DFT results

Within r2SCAN with HSE06 band edges, P on the Ta site in B-Ta2O5 (remark: the host's gap is unsure; the carriers probably lie mostly on the host's atoms) is found to have a (-2/0) CTL above the VBM of 4.18 eV and a (-2/0) CTL below the CBM of 0.56 eV.
The Al vacancy paired with O on the N site in wurtzite AlN in P63mc, No. 186 (minimum-energy configuration at every charge state) was studied in r2SCAN (remark: not checked against measurements), where its (-2/-1) CTL above the VBM equals 1.94 eV, its shift per unit pressure of the (-1/-2) defect level measured from the valence band edge, ET − EV equals 6 meV/GPa and its pressure coefficient of EC − ε(-1/-2) equals 36 meV/GPa.
Within HSE06, Pd on the Al site in alpha-Al2O3 (spin magnetic moments of 1 and 2 μB in charge states 0 and -1, respectively) is found to have a (-1/0) CTL above the VBM of 3.60 eV and a (-1/0) CTL below the CBM of 4.51 eV.
Interstitial W in beta-Ga2O3 in C2/m was studied in r2SCAN with HSE06 band edges (remark: a lower state may be missing; spin-orbit coupling matters here, and is left out; less sure for a partly filled d or f shell; an unsure finite-size correction; the host's gap may be too narrow), where its (+2/+3) CTL above the VBM equals 3.38 eV and its (+2/+3) CTL below the CBM equals 0.81 eV.